Simulation summary

| Formula | Space group | System | Theory | Result |
|---|---|---|---|---|
| orthorhombic diboron triselenide (B2Se3) | Cmc2_1, no. 36 | - | r²SCANh | calculated smallest direct gap 2.715 eV |
| orthorhombic Ti3Ru4Cu | Pmmm, no. 47 | with the lattice vectors of Ti3Ru4Al | vdW-DF3-opt1 | density of states within about 0.2 eV of the Fermi level 0.716 states/eV per atom |
| hexagonal CsScS2 | P6_3/mmc, no. 194 | -4.5% strain applied along the [1-100] axis | DFT-PBEsol | energy relative to the unstrained cell 12.23 meV/atom; uniaxial stress, positive in tension -3.410 GPa |
| CdZnGe2Bi4 | I-4 | -4.5% biaxial strain in the (001) plane | rMS-RPBEl | density of states within about 0.2 eV of the Fermi level 0.140 states/eV per atom |